{"formula": "additional N atom in a-Ta₃₆Si₁₄N₅₀", "case": "average over simulation cells, zero-point energy not included", "xc": "RPBE on rescaled r²SCAN geometries", "remark": "not checked against measurements; the glass itself settled at a site, which makes this unsure; a saddle's energy may be too low, if the glass itself settled; a cell of the glass isn't fully settled; exchange with the host's own atoms wasn't searched, and may be easier; for H in metallic glasses such barriers are mostly above the measured ones; a learned potential made the glass", "activation energy of diffusion [eV]": 2.61}
{"formula": "rutile TiO₂", "sg": "P4₂/mnm", "case": "Pb_Ti defect", "xc": "r2SCAN meta-GGA", "Bader charge of the Pb atom (defect charge 0) [e]": 2.28, "Bader charge of the Pb atom (defect charge -2) [e]": 1.57}